- gaseous GaMe2Cl: PBE0-D3(BJ) Ga-L bond length (L bound through C) 1.942 angstrom, Ga-L bond length (L bound through Cl) 2.169 angstrom, IAO net atomic charge on the central gallium atom 0.92 e, Bader charge of the central Ga atom 1.39 e
- gaseous GaMe(OH)⁻, singlet, anion of: hydroxo(methyl)gallium: ωB97X-D3(BJ) distance between Ga and C 2.077 angstrom, distance between Ga and O 1.913 angstrom, ∠C–Ga–O 95 degrees
- gaseous GaMe2(CH2tBu), name: dimethyl(neopentyl)gallium: ωB97X-D3(BJ) Ga–C distance (center to ligand) 1.977 angstrom, smallest C–Ga–C bond angle 117 degrees, max. bond angle C-Ga-C 126 degrees
- product adduct in the gas-phase ligand-exchange reaction of Ga(CH$_{3}$)$_{3}$ with SiH$_{2}$Cl$_{2}$ to give Ga(CH$_{3}$)$_{2}$Cl and SiH$_{2}$ClCH$_{3}$, multiplicity = 1: ωB97X-D3(BJ) length of the Ga–C bond that is cleaved in the reaction 4.07 angstrom, Mayer bond index of the Ga-C bond that the reaction cleaves 0.00, length of the Si–Cl bond that is cleaved in the reaction 3.54 angstrom, Mayer bond index of the Si-Cl bond that the reaction cleaves 0.03, d(Ga–Cl) for the bond formed by the reaction 2.20 angstrom, Ga-Cl Mayer bond order (bond formed by the reaction) 0.93